Within PBE0-D3(BJ)//ωB97X-D3(BJ), the gas-phase dissociative ionization e⁻ + RhMe(CO)2 → Rh(CO)2 + CH3⁺ + 2 e⁻ (remark: not checked against measurements) is found to have a thermochemical threshold E_th(0 K) of 12.21 eV.
Within scalar-relativistic CCSD(T), a two-atom system of uncharged Sr and Mo in free space (lowest electronic state found, unrestricted calculation) (remark: unlike r2SCAN's) is found to have a N_α − N_β at R = 1 Å of 0.00, a N_α − N_β at R = 1.4 Å of 2, a N_α − N_β at R = 1.5 Å of 2, a N_α − N_β at R = 1.6 Å of 2, a N_α − N_β at R = 1.8 Å of 2 and a N_α − N_β at R = 2.6 Å of 6.
Within transition-state theory on optB88-vdW//r2SCAN+rVV10, the reaction [C2H3O2]* + Ru(PhEt)(Et-chd) → [C2H3O2]Ru(PhEt)* + Et-chd (Ru(PhEt)(Et-chd) = (1-ethyl-1,4-cyclohexadiene)(ethylbenzene)ruthenium) at a full inhibitor layer of acetic acid (bound by AcOH → C2H3O2* + ½ H2; 7.6 per nm²), less one molecule per cell, on clean Ru(0001) (A = 1.57 nm², P = 10 Pa) (remark: not checked against measurements; from a constrained structure, not a true saddle; with estimated vibrations) is found to have a log10(net TOF / s⁻¹) at 150 °C, without competing reactions of -23.1, a log10(net TOF / s⁻¹) at 250 °C, without competing reactions of -18.7 and a log10(net TOF / s⁻¹) at 350 °C, without competing reactions of -15.7.
Within r2SCAN+rVV10//rev-vdW-DF2, CH₃C(CH₂)OH on MnP-type RhSi(011), Si-terminated, in the b < a < c axis setting (remark: the same calculation in rev-vdW-DF2 missed its lab check) is found to have an E_ads (negative if bound) of -1.28 eV and an energy of formation from CH₄(g), H₂O(g) and H₂(g) of 2.45 eV.
Within DFT (PBEsol), polar orthorhombic (Pca21) HfO2 with La on 12.5% of the cation sites and compensating vacancies on 3.12% of the O sites ((111) film at 0% biaxial strain, one quasi-random Hf28La4O62 cell) (remark: not checked against measurements) is found to have a one third of the trace of the static dielectric tensor at fixed strain of 25.1, a κ along the surface normal of the film (static, fixed strain) of 24.1, a mean optical dielectric constant of 5.06, a static relative permittivity ε_r along the long axis a at constant strain of 23.3, a static relative permittivity ε_r along the b axis at constant strain of 25.6 and a low-frequency dielectric constant along [001], the polar axis, at constant strain of 26.2.
Within LAK on r2SCAN geometries, an In atom (with a share of the trapped electrons; neighbours O at 2.17, 2.24, 2.39 and 2.42 Å; nearest metal In at 3.04 Å; 3.83 Å from the defect) at interstitial H (charge -1; as a hydroxyl; nearest metals Ga at 2.4 Å, In at 2.6 Å, In at 2.7 Å, In at 2.8 Å and In at 3.2 Å) in amorphous In-Ga-Zn oxide (In:Ga:Zn = 4:1:1) (remark: such values missed their lab check, which had only other elements; a learned potential made the glass; metals trap two of the electrons, and in HSE06 such forms are almost never as stable as charge +1; includes a lasting rearrangement of the glass; the sign means little, as η is near 1) is found to have a ¹¹⁵In C_Q of 230 MHz and a quadrupole asymmetry parameter η of 0.95.
Within r2SCAN+rVV10, the reaction Cl* + H* → HCl(g) (recombinative desorption) at neighbouring atoms of two dimers in one row (Si-Cl and Si-H) on otherwise clean Si₀.₇₅Ge₀.₂₅(001)-2x1 (surface supercell of 2.41 nm²) (remark: not checked against measurements; one random arrangement of the alloy) is found to have a reaction energy with products at infinite separation of 2.68 eV.
Within ωB97M-V//ωB97X-D3(BJ), the gas-phase dissociation AlMe2(O2CH)⁺ → AlMe2 + O2CH⁺ (rearranged) (remark: not checked against measurements) is found to have an E_diss at 0 K of 4.48 eV.
a wurtzite Al₀.₇₅Sc₀.₂₅N(0001) capacitor with Zr-terminated ZrB₂(0001) electrodes under short-circuit boundary conditions (8 cation monolayers, alloy ordered with zigzag chains of the minor cation, misfit taken up by straining the AlB₂-type ZrB₂, atomically abrupt interfaces, no domain walls) was studied in PBEsol on r2SCAN+rVV10 geometries (remark: not checked against measurements; carriers spilled into the film in r2SCAN+rVV10, so barriers and fields reflect a pinned band edge, not the interface), where its E_⊥ in the film (normal to the film plane, negative if opposing P) equals 10.0 MV/cm.
the electron-induced heterolytic cleavage CFClBr₂ → CFBr₂⁺ + Cl⁻ in the gas phase was studied in r2SCAN-D4//ωB97X-D3(BJ) (remark: not checked against measurements), where its thermochemical threshold E_th(0 K) equals 7.48 eV.
Within B2GP-PLYP-D3(BJ)//ωB97X-D3(BJ), the unimolecular gas-phase decomposition of TiF₃(OH) to TiF₃ + OH (remark: not checked against measurements) is found to have a bond dissociation energy at 0 K of 4.60 eV.
An O atom (bonded to 3 In and 1 Zn; to 3 In and 1 Ga without the defect; 2.70 Å from the defect) at interstitial H (charge -1; as a hydroxyl; nearest metals Ga at 2.5 Å, Ga at 2.6 Å, In at 2.7 Å, In at 2.7 Å and In at 2.8 Å) in amorphous In-Ga-Zn oxide (In:Ga:Zn = 2:1:1) was studied in r2SCAN meta-GGA (remark: not checked against measurements; a learned potential made the glass; metals trap two of the electrons, and in HSE06 such forms are almost never as stable as charge +1; includes a lasting rearrangement of the glass; without the cell's charged background, about 0.2 eV higher per unit of positive charge; with the core hole its sign may differ), where its initial-state chemical shift of the O 1s binding energy from its mean in the defect-free film equals -0.02 eV and its O 1s binding energy shift in the initial-state approximation, relative to the same atom without the defect equals -0.22 eV.
Within r2SCAN+rVV10, the 8-cation-layer unsupported (100) slab of anatase TiO₂ (space group I41/amd) (double-sided adsorption, 10 H₂O per side per (2×1) cell of 72 Å²) (remark: not checked against measurements) is found to have an average cation Bader charge in cation layer 1 from the surface (averaged over both surfaces) of 2.36 e, an average cation Bader charge in cation layer 2 from the surface (averaged over both surfaces) of 2.35 e, an average cation Bader charge in cation layer 3 from the surface (averaged over both surfaces) of 2.36 e and an average cation Bader charge in cation layer 4 from the surface (averaged over both surfaces) of 2.36 e.
Within BEEF-vdW on rescaled rev-vdW-DF2 geometries, Ge in place of one Si atom 0.3 Å below the Ni/Si-terminated NiSi(111) surface (axes b < a < c) (remark: the same calculation in rev-vdW-DF2 missed its lab check on pure metals) is found to have a reaction energy ΔE for host + Ge(s) → Ge-substituted host + Si(s) of -0.12 eV and a solute segregation energy (zero at the corresponding site 4.9 Å deep, negative where this site is more stable) of -0.60 eV.
Within HSE06 ΔSCF on r2SCAN geometries, a Zn atom (with a share of the trapped electrons; neighbours O at 1.87 and 2.07 Å; H at 2.20 Å; nearest metal Ga at 2.32 Å; 1.87 Å from the defect) at an O vacancy holding one H (charge -1; as H on metal; the missing O was bonded to 1 Ga and 2 Zn; nearest metals Zn at 1.9 Å, Ga at 2.0 Å, Zn at 2.1 Å, Ga at 2.6 Å and Zn at 2.9 Å) in a-InGaZnO₄ (remark: not checked against measurements; a learned potential made the glass; metals trap two of the electrons, and in HSE06 such forms are almost never as stable as charge +1; includes a lasting rearrangement of the glass; without the cell's charged background, about 0.2 eV higher per unit of positive charge) is found to have a ΔBE(Zn 2p) relative to the Zn mean in the defect-free film of 0.38 eV.
Within DFT (PBEsol), perovskite BaTiO3 ((001) film clamped to the lattice of SrRuO3, space group P4mm, pseudocubic axes a ≤ b, single domain at 0 K and fixed strain) (remark: the same calculation in r2SCAN+rVV10 missed its lab check; the cell is polar, so this may be a frozen ferroelectric's response; r2SCAN+rVV10 missed a lab check of how strain shifts anatase's soft mode) is found to have an out-of-plane induced polarization at 1 MV/cm (softer sense) of 1.92 μC cm⁻² and an out-of-plane W_st at 1 MV/cm (softer field polarity) of 0.95 J/cm³.
Within r2SCAN+rVV10, the reaction OH(surface) + HBr(g) → Br(surface) + H2O(g) on hydroxylated monoclinic ZrO2(-111), with 4.5 bridging OH per nm², after replacing 4.5 OH per nm² by Br (1.33 nm² cell) (remark: not checked against measurements) is found to have an average reaction energy from zero to this coverage of -0.38 eV and a mean reaction energy between 3.0 nm⁻² and this coverage of -0.05 eV.
Within r2SCAN+rVV10, gadolinium-doped HfO₂ in the polar Pca2_1 phase, Gd on 12.5% of cation sites with compensating V_O on 3.12% of O sites ((001)-oriented film, ε = 0% (biaxial), one Hf₂₈Gd₄O₆₂ special quasirandom structure, monodomain, x1 along the long cell axis, x3 along P referenced to fluorite) (remark: not checked against measurements) is found to have a second-order elastic constant C11 of 342 GPa, a second-order elastic constant C22 of 379 GPa, a second-order elastic constant C33 of 382 GPa, a second-order elastic constant C23 of 133 GPa, a second-order elastic constant C13 of 117 GPa and a second-order elastic constant C12 of 149 GPa.
2H-calcium digermanide (r²SCAN geometry) was studied in LAK + Boltzmann transport with a constant mean free path (remark: not checked against measurements), where its [ρ(B) − ρ(0)]/ρ(0) (orbital, B ⊥ J, mean of three axes, Bλ = 100 T nm) equals 2.9 %, its [ρ(B) − ρ(0)]/ρ(0) (orbital, B ⊥ J, mean of three axes, Bλ = 1000 T nm) equals 130 %, its longitudinal Lorentz-force magnetoresistance Δρ/ρ_0 (three-axis mean, B × mean free path = 100 T nm) equals 0.94 % and its longitudinal Lorentz-force magnetoresistance Δρ/ρ_0 (three-axis mean, B × mean free path = 1000 T nm) equals 20 %.
the Pt(111)/wz-AlN(0001)/Pt(111) heterostructure under short-circuit conditions (film: 6 cation layers, single domain, electrodes: FCC Pt strained to film, interfaces: abrupt, layer numbering: ascending in the direction of P) was studied in r2SCAN+rVV10 (remark: not checked against measurements; an electrode reconstructed), where its mean cation Bader charge q_Bader in cation plane 1 equals 2.40 e, its mean cation Bader charge q_Bader in cation plane 2 equals 2.40 e, its mean cation Bader charge q_Bader in cation plane 3 equals 2.40 e, its mean cation Bader charge q_Bader in cation plane 4 equals 2.40 e, its mean cation Bader charge q_Bader in cation plane 5 equals 2.40 e and its mean cation Bader charge q_Bader in cation plane 6 equals 2.36 e.
Within DD-r2SCAN, Ru replacing Zn in wurtzite zinc oxide (most stable configuration of each charge state) (remark: not checked against measurements) is found to have a lowest of the three principal elastic dipole components, charge +1, Fermi level pinned to the VBM (positive = lattice dilation) of 7.1 eV, an intermediate principal double-force moment of the defect (elastic dipole, positive = expansive), charge +1, Fermi level at the top of the valence band of 8.5 eV and a highest principal component of the elastic dipole tensor, P_max (charge state +1, Fermi level at the valence band maximum, positive for expansion of the host) of 8.5 eV.
The reaction AsH2C(CH3)3(g) → AsHC(CH3)3* + H* (dissociative adsorption; AsHC(CH3)3 goes to the In atom and H to the P atom) at two top atoms that surface each other across a trough (bare In and bare P) on clean InP(110) (1.47 nm² cell) was studied in RPBE//r2SCAN+rVV10 (remark: not checked against measurements), where its energy change on reactant adsorption (adsorbed minus separated) equals -0.12 eV and its reaction energy relative to the separated reactants equals -0.01 eV.
Within transition-state theory on rev-vdW-DF2//r2SCAN+rVV10, MoO2Cl2 adsorbed on a full inhibitor layer of CF3C2H4SH (bound by CF3C2H4SH + NH2* → C3H4SF3* + NH3; 3.4 per nm²), less one molecule per cell, on amorphous Si₃N₄ film surface with NH₂ and NH site densities of 4.3 and 4.3 nm⁻², respectively (A = 1.16 nm², P = 10 Pa) (remark: not checked against measurements; one patch of a glass that a learned potential made; the reference layer relaxed to a lower form; the slab has a lower form; with estimated vibrations) is found to have a log10 of the equilibrium site occupancy (fraction of sites) by the intact molecule at 400 °C, neglecting reactions of -8.9.
Within CCSD(T)//ωB97X-D3(BJ), the electron-induced heterolytic cleavage AlI₃ → AlI₂⁺ + I⁻ in the gas phase (remark: not checked against measurements) is found to have a thermochemical threshold E_th(0 K) of 7.52 eV.